With PET-OMat-S (machine-learned potential), we obtain for ZrC [Fm-3m] (on the lattice of TaC) a bulk modulus B of 388 GPa. Measurements on unstrained ZrC (NaCl type, Fm-3m) find a bulk modulus of 227.9 GPa.